DFT results

We ran rev-vdW-DF2 on monoclinic Ge1 O8 Ti3 (#10) (remark: doubtful: it includes the strain energy of another functional's geometry) and found that its formation energy is -2.88 eV/atom.

When trigonal Bi6 Se1 Te5 (#156) (+2% uniaxial strain parallel to [1-100]) is calculated with PET-OMAD-S+D3(BJ) (machine-learned potential), the volume is 31.0 Å³/atom.

We ran PBE+D3(BJ) on MgAl2S2Se2 (R-3m) (-1.6% biaxial strain in the (0001) plane) and found that its theoretical smallest direct gap is 2.470 eV.

We ran DFT-LDA on trigonal Hf1 S1 Se1 (#164) (at a pressure of 2 GPa) and found that its lowest optical phonon at the zone centre (negative if imaginary) is 32.20 cm⁻¹.